Calculated properties

Crystal & Space group & Theory & Atomic volume [Å³/atom] \\
\hline
ordered Mg$_{0.2}$Hg$_{0.8}$Se$_{0.8}$Te$_{0.2}$ & I-4m2 & LDA & 28.8 \\